cleavage of the aluminum-nitrogen (Al-N) bond of the AlN model cluster AlCl₂(H₂O)-NHAl(OH)₂(H₂O) by H₂O₂ in water, the O-O bond of H₂O₂ remaining whole, 3 further explicit waters, etchant at 1 mol/L, an alternative to the lowest path found, a path on which the metal first binds the new group; ωB97M-V/SMD//B3LYP-D4 (remark: this method missed its lab check; the metal has fewer neighbors than in many solids, so may react far more easily than its film; the metal may hold too few waters; ωB97M-V's barriers on metals are below measured ones; forms with a further bridge, which can be much lower, were left out); Gibbs energy barrier at 25 °C (largest rise from the reactants or any minimum reached first) 82.3 kJ/mol